First-principles data

r²SCAN+D3(BJ) predicts that a neutral Ga-site vacancy in InGa2P3 (I-4m2, No. 119) (30-atom simulation cell, with respect to the elemental phases) (remark: doubtful: it includes the strain energy of another functional's geometry) has a formation enthalpy of 5.04 eV.